Simulation summary

[r2SCAN shifted to the HSE06 gap + SOC] Bi₂Ti₂O₇ (C2/m, No. 12): zero-frequency electronic refractive index = 2.26, electronic part of the relative permittivity (ε_el) = 5.09, refractive index at 589 nm = 2.35, double refraction at long wavelengths = 0.061, optical anisotropy Δn (589 nm) = 0.078, Abbe number = 18
[r2SCAN] RbScHBP₂O₉ (P1̄, No. 2): avg. Bader vol. (Rb) = 25.1 Å^3, avg. Bader vol. (Sc) = 8.4 Å^3, avg. Bader vol. (H) = 2.7 Å^3, avg. Bader vol. (B) = 1.1 Å^3, avg. Bader vol. (P) = 2.7 Å^3, avg. Bader vol. (O) = 15.8 Å^3
[r2SCAN] NiPtSb (P2₁/m, No. 11): spectral reflectance R(λ) at 450 nm = 47 %, spectral reflectance R(λ) at 550 nm = 49 %, spectral reflectance R(λ) at 633 nm = 53 %, spectral reflectance R(λ) at 650 nm = 53 %
[r2SCAN+U] NpV₂PoO₈ (Cm, No. 8): n(Po 6p) per atom summed over filled states = 1.6, polonium 6p band centre (filled states only, valence band top at zero) = -6.95 eV, n(O 2p) per atom summed over filled states = 4.8, oxygen 2p band centre (filled states only, valence band top at zero) = -4.82 eV
[r2SCAN] BaSr₂O₃ (Immm, No. 71): compression modulus = 86 GPa
[r2SCAN] YPd5Ge (P4/mmm): interband contribution to ε_2 at 3 eV = 13, interband contribution to ε_2 at 5 eV = 8.4
[r2SCAN] KSr₂Nb₃O₉ (P3̄m1, No. 164): maximum ρλ over the transport axes = 21.4 ×10⁻¹⁶ Ω m²
[r2SCAN+U] Zn₂VWO₆ (P2₁/c, No. 14): shear modulus = 88.4 GPa, Young's modulus (Y) = 232 GPa, transverse contraction ratio = 0.31, crystal density = 7.43 g cm⁻³, hydrostatic bulk modulus = 204 GPa, universal elastic anisotropy index = 0.21
[r2SCAN] Cd₂P₃I (C2/c, No. 15): m*_DOS (electrons) = 0.49 m_0, 300 K effective density of conduction-band states N_C = 8.5e+18 per cm³, energy difference between the first and second conduction bands = 0.74 eV, effective hole mass = 0.70 m_0, hole DOS mass m_dh = 1.1 m_0, effective valence band density of states (300 K) = 2.9e+19 per cm³
[r2SCAN] Ni2IrSi (P4/mmm): volume-specific absorption cross-section σ_abs/V of a small sphere in H₂O (400–700 nm) = 12 μm²/μm³, volume-specific absorption cross-section σ_abs/V of a small sphere in H₂O (700–1350 nm) = 3.0 μm²/μm³
[r2SCAN] Mg4Au3Sn (R-3m): n(Au 5d) per atom summed over filled states = 9.8, barycentre of the filled part of the Au 5d band referenced to the Fermi energy = -5.07 eV, n(Sn 5s) per atom summed over filled states = 1.8, barycentre of the filled part of the Sn 5s band referenced to the Fermi energy = -7.64 eV, n(Sn 5p) per atom summed over filled states = 3.9, barycentre of the filled part of the Sn 5p band referenced to the Fermi energy = -3.13 eV
[r2SCAN] Ba3Bi2MgO9 (P-3m1): n(O 2p) per atom summed over filled states = 5.2, barycentre of the filled part of the O 2p band referenced to the Fermi energy = -1.60 eV
[r2SCAN] Sr2MnRh4As3 (P-4m2): n(As 4p) per atom summed over filled states = 3.8, barycentre of the filled part of the As 4p band referenced to the Fermi energy = -4.13 eV
[r2SCAN+rVV10 shifted to the HSE06 gap] ZrNBr (R3̄m, No. 166): calculated onset energy in excess of the band gap E_g = 1.21 eV, direct-transition absorption onset at α = 10 × 10⁴ cm⁻¹ = 3.87 eV, 589 nm absorption coefficient due to k-conserving transitions = 0.00 per μm, ideal solar cell efficiency η (thickness L = 0.5 μm, direct absorption) = 1.0 %
[r2SCAN+rVV10] Ta₂RhSe₆ (C2/m, No. 12): calculated energy band gap = 0.00 eV
[r2SCAN+rVV10 shifted to the HSE06 gap] C₇H₁₆AgN₃O₄ (P1̄, No. 2): direct-transition absorption onset at α = 1 × 10⁴ cm⁻¹ = 5.25 eV, calculated onset energy in excess of the band gap E_g = 0.01 eV, direct-transition absorption onset at α = 10 × 10⁴ cm⁻¹ = 6.51 eV, 589 nm absorption coefficient due to k-conserving transitions = 0.00 per μm, ideal solar cell efficiency η (thickness L = 0.5 μm, direct absorption) = 0.0 %